Task: estimate the the study of a defect (r²SCAN, against HSE06's band edges) result for the point defect Nᵢ in Bi₂O₂(SO₄) (C2/c).
Answer: defect's formation energy in mid-gap, under the growth that favours it 4.34 eV and interstitial's formation energy in mid-gap, from its element 3.31 eV

Q: What does the study of a defect (r²SCAN+rVV10, against HSE06's band edges) give for the point defect Bi_Se in WMo₃Se₈ (P6̄m2)?
A: The defect's formation energy in mid-gap, under the growth that favours it is 1.05 eV.

Q: What does the study of a defect (r²SCAN+rVV10, against HSE06's band edges) give for Cu on Cd's site in CdSnSbP (Cc)?
A: The defect's formation energy in mid-gap, under the growth that favours it is 0.45 eV.

Q: What does the study of a defect (r²SCAN, against HSE06's band edges) give for the point defect Naᵢ in AlSiCN (P3m1)?
A: The defect's formation energy in mid-gap, under the growth that favours it is 4.99 eV and the interstitial's formation energy in mid-gap, from its element is 4.99 eV.

Task: estimate the the study of a defect (r²SCAN, against HSE06's band edges) result for Bi on S's site in Ag2HgSiSeS3 (Cm).
Answer: defect's formation energy in mid-gap, under the growth that favours it 1.76 eV and defect's formation energy in mid-gap on its cheapest site, under the growth that favours it 1.75 eV

Q: What does the study of a defect (r²SCAN, against HSE06's band edges) give for the point defect Li_In in Cu₂InAlSeS₃ (P1)?
A: The defect's formation energy in mid-gap, under the growth that favours it is 0.79 eV and the defect's formation energy in mid-gap on its cheapest site, under the growth that favours it is 0.79 eV.

Q: What does the study of a defect (r²SCAN+rVV10, against HSE06's band edges, with one trapped carrier's self-interaction removed) give for the point defect Au_Zn in Zn₂TeSe (P4̄m2)?
A: The defect's formation energy in mid-gap, under the growth that favours it is 0.84 eV.

Task: estimate the the study of a defect (r²SCAN, against HSE06's band edges) result for interstitial Li in CaMgTi2O6 (R3).
Answer: defect's formation energy in mid-gap, under the growth that favours it -0.74 eV and interstitial's formation energy in mid-gap, from its element -1.97 eV

Q: What does the study of a defect (r²SCAN, against HSE06's band edges) give for interstitial Cl in AgPS (Pnma)?
A: The defect's formation energy in mid-gap, under the growth that favours it is 2.09 eV and the interstitial's formation energy in mid-gap, from its element is 0.73 eV.

Q: What does the study of a defect (r²SCAN, against HSE06's band edges) give for the point defect Kᵢ in ZnIn₂SnSb₄ (I4̄2m)?
A: The defect's formation energy in mid-gap, under the growth that favours it is 1.60 eV and the interstitial's formation energy in mid-gap, from its element is 0.36 eV.

Q: What does the study of a defect (r²SCAN+rVV10, against HSE06's band edges, with one trapped carrier's self-interaction removed) give for the point defect V_Zn in ZnAlON (Pmc2₁)?
A: The defect's formation energy in mid-gap, under the growth that favours it is 4.09 eV.

Q: What does the study of a defect (r²SCAN+rVV10, against HSE06's band edges) give for the point defect Sn_Te in magnesium telluride (F4̄3m)?
A: The defect's formation energy in mid-gap, under the growth that favours it is 2.26 eV.

Q: What does the study of a defect (r²SCAN, against HSE06's band edges) give for the point defect Al_Hf in MgHfN₂ (I4₁/amd)?
A: The defect's formation energy in mid-gap, under the growth that favours it is 1.84 eV.

Q: What does the study of a defect (r²SCAN+rVV10, against HSE06's band edges) give for the point defect Bi_Se in RbErZnSe₃ (Cmcm)?
A: The defect's formation energy in mid-gap, under the growth that favours it is 1.59 eV.

Q: What does the study of a defect (r²SCAN+rVV10, against HSE06's band edges, with one trapped carrier's self-interaction removed) give for the point defect Sb_Se in Mg₂HgSe₃ (Cc)?
A: The defect's formation energy in mid-gap, under the growth that favours it is 1.89 eV.

Task: estimate the the study of a defect (r²SCAN, against HSE06's band edges) result for the point defect Sn_In in InAlO₃ (P6₃/mmc).
Answer: defect's formation energy in mid-gap, under the growth that favours it -0.88 eV

Task: estimate the the study of a defect (r²SCAN, against HSE06's band edges) result for the point defect Co_Ge in GaGeO₃ (P3̄1m).
Answer: defect's formation energy in mid-gap, under the growth that favours it 3.05 eV

Q: What does the study of a defect (r²SCAN, against HSE06's band edges) give for the point defect Cᵢ in magnesium boron nitride (P4/mmm)?
A: The defect's formation energy in mid-gap, under the growth that favours it is 2.79 eV and the interstitial's formation energy in mid-gap, from its element is 2.79 eV.

Q: What does the study of a defect (r²SCAN+rVV10, against HSE06's band edges) give for the point defect Bi_Si in Ag₂MgSiTe₄ (I4̄2m)?
A: The defect's formation energy in mid-gap, under the growth that favours it is 1.32 eV.

Task: estimate the the study of a defect (r²SCAN, against HSE06's band edges) result for interstitial F in Ga4SnO8 (C2/m).
Answer: defect's formation energy in mid-gap, under the growth that favours it 2.42 eV and interstitial's formation energy in mid-gap, from its element -0.27 eV

Task: estimate the the study of a defect (r²SCAN, against HSE06's band edges) result for Fe on Si's site in CdZnSi2P4 (I-4).
Answer: defect's formation energy in mid-gap, under the growth that favours it 1.54 eV

Q: What does the study of a defect (r²SCAN, against HSE06's band edges) give for the point defect Alᵢ in X2 phase yttrium orthosilicate?
A: The defect's formation energy in mid-gap, under the growth that favours it is 0.98 eV and the interstitial's formation energy in mid-gap, from its element is -0.12 eV.

Task: estimate the the study of a defect (r²SCAN+rVV10, against HSE06's band edges) result for Zr on Ge's site in Ge4SeS3 (P-1).
Answer: defect's formation energy in mid-gap, under the growth that favours it 2.32 eV

Q: What does the study of a defect (r²SCAN, against HSE06's band edges) give for the point defect Cdᵢ in FeGeSi₃₀ (P1)?
A: The defect's formation energy in mid-gap, under the growth that favours it is 2.50 eV and the interstitial's formation energy in mid-gap, from its element is 2.50 eV.

Q: What does the study of a defect (r²SCAN, against HSE06's band edges) give for the point defect C_N in wurtzite aluminum nitride (P6₃mc)?
A: The defect's formation energy in mid-gap, under the growth that favours it is 1.30 eV.

Task: estimate the the study of a defect (r²SCAN, against HSE06's band edges) result for the point defect Niᵢ in monoclinic indium tantalate.
Answer: defect's formation energy in mid-gap, under the growth that favours it 0.52 eV and mid-gap cost of interstitial Ni from its element 0.52 eV

Task: estimate the the study of a defect (r²SCAN, against HSE06's band edges) result for the point defect Agᵢ in CuInSnSe₄ (I4̄).
Answer: defect's formation energy in mid-gap, under the growth that favours it 0.15 eV and interstitial's formation energy in mid-gap, from its element 0.00 eV

Task: estimate the the study of a defect (r²SCAN+rVV10, against HSE06's band edges) result for the point defect As_Se in ZnInAsSe (R3m).
Answer: defect's formation energy in mid-gap, under the growth that favours it -0.12 eV

Q: What does the study of a defect (r²SCAN, against HSE06's band edges, with one trapped carrier's self-interaction removed) give for the point defect Naᵢ in YGG (yttrium gallium garnet)?
A: The defect's formation energy in mid-gap, under the growth that favours it is 2.18 eV and the interstitial's formation energy in mid-gap, from its element is 1.23 eV.

Q: What does the study of a defect (r²SCAN, against HSE06's band edges) give for the point defect Coᵢ in LaNb₇O₁₂ (P2₁/c)?
A: The defect's formation energy in mid-gap, under the growth that favours it is 1.71 eV and the interstitial's formation energy in mid-gap, from its element is 1.71 eV.

Task: estimate the the study of a defect (r²SCAN+rVV10, against HSE06's band edges) result for Cu on Al's site in Al2BiP (I-42d).
Answer: defect's formation energy in mid-gap, under the growth that favours it 2.11 eV

Task: estimate the the study of a defect (r²SCAN, against HSE06's band edges) result for the point defect Ta_Lu in lutetium tantalate (P2/c).
Answer: defect's formation energy in mid-gap, under the growth that favours it -1.34 eV